First-principles data

Formula & Space group & System & Method & Remark & Result \\
\hline
TiTaRu2 & P4/mmm & (110) surface, 6.5 Å film & DFT (PBE) & doubtful: it includes the strain energy of another functional's geometry & γ$_{surf}$ 2.29 J/m^2 \\
BaSrIrO4 & I4mm & - & DFT (LDA) & doubtful & electronic density of states near the Fermi level (within about 0.4 eV) 0.433 states/eV per atom \\
Si$_3$C$_2$Ge & No. 119 & Ga substituting for Si (next to 4 C), 1 in 15 & MACE-MPA-0 (machine-learned potential) & - & substitutional energy 0.83 eV \\
NaAlI$_4$ & No. 62 & K substituting for Na, 1 in 4 & DFT (PBE) & doubtful: it includes the strain energy of another functional's geometry & substitutional energy -0.58 eV \\